According to r2SCAN+D3(BJ), Y2AlN3 (space group Immm) has a volume of 12.6 Å3/atom.
At the r2SCAN+SOC level, Nb2V3Al (space group R-3m) (-2.4% biaxial strain in the (11-20) plane) shows a D(E) averaged from about 0.2 eV below to about 0.2 eV above EF of 0.989 states/eV per atom, a strain energy Es of 15.03 meV atom⁻¹ and a mean biaxial stress (tension positive) of -6.956 GPa.
At the PBEsol+DMFT level, Mn3PtP (space group P-4m2) shows a calculated energy band gap of 0.00 eV.
At the PBEsol level, Ti2NbSb (space group P4/mmm) shows a volume of 17.6 Å3/atom.